Computed values

- ZrNb2C3 [P-3m1, no. 164]: GGA-PBE N(E) within ~0.2 eV of E_F 0.317 states/eV per atom
- anti-CdI2-type Ta2C: r2SCAN meta-GGA N(E) within ~0.2 eV of E_F 0.225 states/eV per atom, Fermi velocity averaged over the Fermi surface 4.786 10⁵ m/s, Drude plasma energy ħω_p averaged over directions 3.885 eV, intraband plasma frequency ω_p (E ∥ ab) 3.727 eV, unscreened plasma frequency along c 4.184 eV, orientation-averaged ρλ product 21.58 10⁻¹⁶ Ω m²
- NbCo2Cu [P4/mmm, no. 123], on the lattice of NbCo2Al: GGA-PBEsol N(E) within ~0.2 eV of E_F 1.409 states/eV per atom, Fermi velocity averaged over the Fermi surface 2.682 10⁵ m/s, Drude plasma energy ħω_p averaged over directions 5.537 eV, intraband plasma frequency ω_p (E ∥ ab) 5.637 eV, unscreened plasma frequency along c 5.333 eV, orientation-averaged ρλ product 5.640 10⁻¹⁶ Ω m²
- L12 HfRh3: r2SCAN meta-GGA N(E) within ~0.2 eV of E_F 0.791 states/eV per atom, Fermi velocity averaged over the Fermi surface 4.697 10⁵ m/s
- B2 RhY [Pm-3m, no. 221]: revPBE (remark: doubtful) N(E) within ~0.2 eV of E_F 0.554 states/eV per atom, Fermi velocity averaged over the Fermi surface 4.811 10⁵ m/s
- Zr3NbN4 [Pm-3m, no. 221]: GGA-PBE N(E) within ~0.2 eV of E_F 0.416 states/eV per atom
- PtRh [R-3m, no. 166]: revPBE N(E) within ~0.2 eV of E_F 1.838 states/eV per atom, Fermi velocity averaged over the Fermi surface 3.976 10⁵ m/s
- HfMoCO [P3m1, no. 156], on the lattice of HfMoCN: PW91 N(E) within ~0.2 eV of E_F 0.442 states/eV per atom, Fermi velocity averaged over the Fermi surface 2.430 10⁵ m/s